DFT results

According to DFT-HSE06, Cs2AuBi in Cmcm has a cell volume per atom of 45.4 Å^3/atom.
According to SevenNet-0 (machine-learned potential), La4IrRh3Au2 in Cm has a cell volume per atom of 24.0 Å^3/atom.
According to DFT-r2SCAN, CaMg5Se6 in C2/m (+0.8% equibiaxial strain in (100)) has a hole effective mass m_h* harmonically averaged over directions of 0.441 m_e, an E(ε) − E(0) of 1.100 meV atom⁻¹ and an avg. in-plane stress (+ = tension) of 1.058 GPa.
According to DFT-r2SCAN, FeTi2Si2 in C2/m (-1% biaxial strain in the (001) plane) has a DOS near E_F (about ±0.2 eV) of 0.489 states/eV per atom, an E(ε) − E(0) of 3.507 meV atom⁻¹ and an avg. in-plane stress (+ = tension) of -3.841 GPa.
According to OFR2, YbNiIn2 in Cmcm has a DOS near E_F (about ±0.2 eV) of 0.445 states/eV per atom.
According to DFT-r2SCAN, LuNi2TaO6 in R3 has a stiffness matrix element C33 of 252.8 GPa, a stiffness matrix element C44 of 83.68 GPa, a largest single-site spin moment (m_max) of 1.627 Bohr magnetons, a Poisson's ratio (Hill) of 0.317, a polycrystalline longitudinal elastic wave velocity v_l of 5.756 km s⁻¹ and a transverse wave speed c_T in a polycrystalline solid of 2.980 km s⁻¹.
According to DFT-PBEsol, MoNi3 in Pm-3n has a lowest zone-centre optic mode frequency (negative when imaginary) of 106.3 1/cm.
According to DFT-PBEsol, anti-K2NiF4-type Ca4Bi2O (+1.2% shear deformation between [001] and [100]) has an average electron effective mass of 0.20 m_e.